monoclinic BiInO3 (bismuth indate) (No. 15), (11-1) surface plane, terminated by O over BiO, from the bulk band edges by r²SCAN -> electron affinity (EA) 3.53 eV
tetragonal K2MgCl4 (No. 139), (101) surface plane, terminated by half a layer of Cl over K, from the bulk band edges by HSE -> electron affinity (EA) 1.09 eV
monoclinic Tl4Si5O12 (No. 15), (11-1) surface plane, terminated by O over O and 2 O, from the bulk band edges by HSE -> electron affinity (EA) 1.97 eV
monoclinic ordered Hg0.5Zn0.5S (No. 8), (30-1) surface plane, terminated by S over Hg2Zn2S3, from the bulk band edges by r²SCAN -> electron affinity (EA) 5.06 eV